1. monoclinic Sr2NbMoO6 (P2_1/c): r²SCAN+U shifted to the HSE06 gap calculated energy difference ΔE (absorption onset minus band gap) 0.96 eV, energy at which direct absorption first reaches 10 per micrometre 2.53 eV, direct contribution to the absorption coefficient at 589 nm 0.14 per μm, theoretical maximum power conversion efficiency of a 0.5 μm thick solar cell from direct absorption 9.4 %